According to DFT-r2SCAN, CaEuNH (space group R3m) has a calculated smallest direct gap of 0.32 eV.